Computed values

Q: What does r2SCAN+rVV10 give for the etch step (*O)2SiF2 + COF2(g) → (*O)SiF3 + *OCOF (COF2 breaking the Si-O back bond; once the site has reacted with 1 HF) on a-SiO2 (4.1 F/nm²) (Si site with initial bond lengths Si-F 1.56, 1.57 Å and Si-O 1.60, 1.60 Å, breaking the 1.60 Å bond, 1.45 nm² cell) (remark: this method missed its lab check on barriers; one patch of a glass that a learned potential made; one site of one small amorphous model; the surface is metastable, as it has a lower form)?
A: The barrier height ΔE‡ above the adsorbed pre-reaction complex is 1.83 eV, the ΔE_TS vs. isolated reactants is 1.36 eV, the backward barrier is 2.05 eV and the E_a,overall (largest value of later-state energy minus earlier-state energy) is 1.83 eV.